Computed values

YInCO (space group P63mc) | r2SCAN meta-GGA | volume 15.7 Å³/atom
RuPSe (space group P21/c) | HSE06 hybrid DFT | volume 16.0 Å³/atom
Zn4TeSSe2 (space group P2221), 2 + 2 superlattice | HSE06 hybrid DFT | volume 23.6 Å³/atom
WFe3Zr2 (space group R-3m) | r²SCAN+rVV10 | volume 15.6 Å³/atom
Hf2Ta2WRu (space group Pmm2), 2 + 2 superlattice | DFT (PBEsol) | volume 17.4 Å³/atom
HfCoNiSi3 (space group R3m) | DFT (PBEsol) | volume 14.3 Å³/atom
ordered CsSn0.5Ge0.5I3 (space group Fm-3m), 1 + 1 superlattice | DFT (PBEsol) | volume 42.9 Å³/atom
ordered Sc0.5Al0.25Ga0.25N (space group Pm), 1 + 1 superlattice | MACE-MPA-0 (machine-learned potential) | volume 12.8 Å³/atom